DFT results

compound	space group	system	functional	remark	IP [eV]
Ca1 O6 V2(001) slab	C2/c	slab thickness = 11.1 Å	MS-PBEl	-	6.9
In2Se	P63/mmc	(0001) surface, 5.6 Å film	r2SCAN+SOC	-	4.9
Cr1 Cs2 F6 Na1(110) slab	Fm-3m	slab thickness = 12.2 Å	r2SCAN+rVV10	-	5.2
H2 S2 Se1 Th2	-	Ce on the Th site (Ce_Th) in a sheet, doped with 25% cerium	HISS	doubtful	8.3
Al1 Na1 P2 Se6	C2	two-dimensional structure, number of layers: 3	r2SCAN+rVV10	-	6.3
Na2ZnPH	P21/m	(100) surface, 12.0 Å film	r2SCAN+rVV10	-	2.2
zircon-type ScAsO4(110) slab	I41/amd	slab thickness = 7.1 Å	HSE06	-	9.0
Be1 Hg5 Te6(010) slab	Cm	slab thickness = 6.7 Å	HSEsol	-	5.5
Rb2CdO2	Pbcn	(001) surface, 9.4 Å film	r²SCAN	-	3.3
Pb1 S2(001) slab	Pnnm	slab thickness = 10.9 Å	mTASK	-	4.1
Ga1 In1 P1 Sb1(11-20) slab	P3m1	slab thickness = 8.4 Å	r2SCAN+D3(BJ)	-	5.0
geikielite (MgTiO3)	-	(10-11) face, slab thickness = 4.2 Å	PBEsol	-	5.4